DFT results

rock-salt InSe (Fm-3m), Li substituting for In, 1 in 16
functional: DFT (PBEsol)
substitution energy E<sub>sub</sub>: -1.51 eV

ordered Ti<sub>2</sub>Sn<sub>0.5</sub>Si<sub>0.5</sub>N (P-6m2), N-site As, 1 out of 8
functional: DFT (r2SCAN)
substitution energy E<sub>sub</sub>: 4.24 eV

thortveitite-type Sc<sub>2</sub>Ge<sub>2</sub>O<sub>7</sub> (C2/m), Ge-site Cr, 1 out of 6
functional: DFT (PBEsol)
substitution energy E<sub>sub</sub>: -0.17 eV

La<sub>2</sub>Pt<sub>3</sub>SnSi<sub>4</sub> (C222), Si-site Pb (site 2 of 3), 1 out of 12
functional: hybrid DFT (HSE06)
remark: doubtful: it includes the strain energy of another functional's geometry
substitution energy E<sub>sub</sub>: 2.16 eV

WAl<sub>4</sub> (Cm), Al-site In (site 2 of 7), 1 out of 24
functional: hybrid DFT (HSE06)
substitution energy E<sub>sub</sub>: 1.05 eV

YSc<sub>3</sub>In<sub>2</sub>N<sub>6</sub> (C2), N-site Si (site 1 of 3), 1 out of 18
functional: SevenNet-l3i5 (machine-learned potential)
substitution energy E<sub>sub</sub>: 4.09 eV

antiperovskite Mn4N (Pm-3m), Ag substituting for Mn (12-fold site), 1 in 32
functional: r²SCAN+rVV10
substitution energy E<sub>sub</sub>: -0.54 eV

AgCdAlTe<sub>3</sub> (Cm), Al-site Co, 1 out of 6
functional: SevenNet-l3i5 (machine-learned potential)
substitution energy E<sub>sub</sub>: 1.90 eV

TiMo<sub>2</sub>Ge<sub>6</sub> (C222), Ge-site Al (next to 5 Ge, 2 Mo and 3 Ti), 1 out of 24
functional: vdW-DF2
remark: doubtful: it includes the strain energy of another functional's geometry
substitution energy E<sub>sub</sub>: -1.04 eV

chalcopyrite-type ZnSiP<sub>2</sub>, Si-site Pb, 1 out of 8
functional: DFT (PBEsol)
substitution energy E<sub>sub</sub>: 1.75 eV

Au2Zn3Sn2 (P63/mmc), In substituting for Sn, 1 in 12
functional: r²SCAN+SOC
substitution energy E<sub>sub</sub>: -0.54 eV

CrB<sub>4</sub> (Immm), B-site P, 1 out of 24
functional: DFT (PBEsol)
substitution energy E<sub>sub</sub>: 1.51 eV